Calculated properties

Q: What does r2SCAN+rVV10 give for ZnBeTe2 in P-4m2, tetragonal?
A: The V_zz at the Zn nucleus is -1.15 ×10²¹ V/m², the EFG asymmetry parameter η at the Zn site is 0.00, the magnitude of C_Q(Zn) is 3.40 MHz, the frequency of the uppermost Zn NQR line is 1.02 MHz, the V_zz at the Be nucleus is 0.063 ×10²¹ V/m² and the EFG asymmetry parameter η at the Be site is 0.00.

Task: estimate the r2SCAN result for La2Au3ZnAl4 in P-4m2, tetragonal.
Answer: shear modulus 44.9 GPa, modulus of elasticity 117 GPa, Poisson's ratio 0.30, ρ_calc 8.40 g/cm3, inverse volume compressibility 98.3 GPa and universal anisotropy factor A_U 0.34